DFT results

Q: What does r2SCAN give for the (110) surface plane of chalcopyrite silver indium selenide (10.9 Å thin film)?
A: The ionization potential (IP) is 5.89 eV.

Task: estimate the PBEsol result for the (0001) surface plane of β-germanium nitride [P6_3/m] (4.6 Å thin film).
Answer: ionization potential (IP) 6.14 eV

Task: estimate the PBE result for the (100) surface plane of Sc5InN6 [C2/m] (9.5 Å thin film).
Answer: ionization potential (IP) 3.52 eV

Q: What does revPBE+D3(BJ) give for a sheet of Sn4TeS3Se4 [P3m1] (1 layer)?
A: The ionization potential (IP) is 5.91 eV.

Task: estimate the r2SCAN result for the (11-20) surface of CuPt-ordered GaAlAs2 [R3m] (12.2 Å film).
Answer: ionization potential (IP) 5.40 eV

Q: What does PBE give for the (001) surface of GeSi3 [C2/m] (20.0 Å film, hydrogen-capped)?
A: The ionization potential (IP) is 4.61 eV.

Q: What does PBEsol+D3(BJ) give for the (010) surface of In3PAsSb [Imm2] (8.7 Å film)?
A: The ionization potential (IP) is 4.63 eV.

Q: What does PBE+D3(BJ) give for the (11-20) surface plane of CuPt-type InGaAs2 (8.3 Å thin film)?
A: The ionization potential (IP) is 4.94 eV.